{"formula": "ZrCr2", "sg": "Cmcm, #63", "xc": "r2SCAN + spin-orbit coupling", "magnetic anisotropy constant [MJ/m³]": 0.25, "magnetic anisotropy energy [meV per magnetic atom]": 0.040}
{"formula": "ScNi15Zn4", "sg": "P4/mmm", "xc": "r2SCAN + spin-orbit coupling", "magnetic anisotropy constant [MJ/m³]": -0.0043, "magnetic anisotropy energy [meV per magnetic atom]": -0.0004}
{"formula": "VPd14Ga", "sg": "P4/mmm", "xc": "r2SCAN + spin-orbit coupling", "magnetic anisotropy constant [MJ/m³]": -0.069, "magnetic anisotropy energy [meV per magnetic atom]": -0.10}
{"formula": "Ti2Te2S", "sg": "P21/m, #11", "xc": "r2SCAN + spin-orbit coupling", "magnetic anisotropy constant [MJ/m³]": 0.046, "magnetic anisotropy energy [meV per magnetic atom]": 0.017}
{"formula": "Ni4Rh", "sg": "I4/m", "xc": "r2SCAN + spin-orbit coupling", "magnetic anisotropy constant [MJ/m³]": -0.089, "magnetic anisotropy energy [meV per magnetic atom]": -0.0063}
{"formula": "MoCrB2", "sg": "I-4m2, #119", "xc": "r2SCAN + spin-orbit coupling", "magnetic anisotropy constant [MJ/m³]": 0.0072, "magnetic anisotropy energy [meV per magnetic atom]": 0.0017}
{"formula": "Mn2CoPd", "sg": "P4/mmm, #123", "xc": "r2SCAN + spin-orbit coupling", "magnetic anisotropy constant [MJ/m³]": 0.20, "magnetic anisotropy energy [meV per magnetic atom]": 0.023, "magnetic anisotropy field [T]": 0.26, "magnetic hardness parameter": 0.25, "bound on the energy product [kJ/m³]": 358}
{"formula": "IrPd2Pt", "sg": "P4mm, #99", "xc": "r2SCAN + spin-orbit coupling", "magnetic anisotropy constant [MJ/m³]": 3.47, "magnetic anisotropy energy [meV per magnetic atom]": 1.3, "magnetic anisotropy field [T]": 33, "magnetic hardness parameter": 7.92, "bound on the energy product [kJ/m³]": 14}
{"formula": "TlCrO3", "sg": "Pnma, #62", "xc": "r2SCAN + spin-orbit coupling", "magnetic anisotropy constant [MJ/m³]": 0.065, "magnetic anisotropy energy [meV per magnetic atom]": 0.023}
{"formula": "V3AuN", "sg": "Cmmm, #65", "xc": "r2SCAN + spin-orbit coupling", "magnetic anisotropy constant [MJ/m³]": 0.27, "magnetic anisotropy energy [meV per magnetic atom]": 0.036}
{"formula": "CrNi2", "sg": "Cmcm, #63", "xc": "r2SCAN + spin-orbit coupling", "magnetic anisotropy constant [MJ/m³]": 0.20, "magnetic anisotropy energy [meV per magnetic atom]": 0.041}
{"formula": "V12CrAl3", "sg": "Pmmm, #47", "xc": "r2SCAN + spin-orbit coupling", "magnetic anisotropy constant [MJ/m³]": 0.011, "magnetic anisotropy energy [meV per magnetic atom]": 0.0050, "magnetic anisotropy field [T]": 0.13, "magnetic hardness parameter": 0.53, "bound on the energy product [kJ/m³]": 10}
{"formula": "Fe2Ni8Si", "sg": "C2/m, #12", "xc": "r2SCAN + spin-orbit coupling", "magnetic anisotropy constant [MJ/m³]": 0.20, "magnetic anisotropy energy [meV per magnetic atom]": 0.019, "magnetic anisotropy field [T]": 0.51, "magnetic hardness parameter": 0.50, "bound on the energy product [kJ/m³]": 201}
{"formula": "Sr3VSi2O8", "sg": "P-3m1", "xc": "r2SCAN + spin-orbit coupling", "magnetic anisotropy constant [MJ/m³]": 0.014, "magnetic anisotropy energy [meV per magnetic atom]": 0.016}
{"formula": "GaCrO3", "sg": "C2/c, #15", "xc": "r2SCAN + spin-orbit coupling", "magnetic anisotropy constant [MJ/m³]": 0.025, "magnetic anisotropy energy [meV per magnetic atom]": 0.0083}
{"formula": "FeAgZn6", "sg": "P4/mmm, #123", "xc": "r2SCAN + spin-orbit coupling", "magnetic anisotropy constant [MJ/m³]": -0.15, "magnetic anisotropy energy [meV per magnetic atom]": -0.10}